DFT results

According to DFT (PBEsol), Ga4B3N6P (space group R3m) has a volume of 9.9 Å³ per atom. At the HSE06+D3 level, CaAgTeBr (space group R-3m) (fixed CaAgTeI cell) shows a mean electron effective mass of 0.29 electron masses.